the reaction MoO2F2(g) + 8/3 BH3(g) → Mo(s) + 2/3 BF3(g) + 2 BH2OH(g) + H2(g) was studied in r2SCAN+rVV10//rev-vdW-DF2 (remark: this method missed its lab check, putting depositions too far uphill), where its electronic reaction energy equals -5.46 eV, its reaction free energy with each gas at 1 bar (200 °C) equals -5.08 eV, its reaction free energy with each gas at 1 bar (300 °C) equals -5.05 eV and its reaction free energy with each gas at 1 bar (400 °C) equals -5.02 eV.